| crystal | space group | method | calculated minimum direct band gap [eV] |
|---|---|---|---|
| Ni2V4O9 | Cc | HSE06 | 1.20 |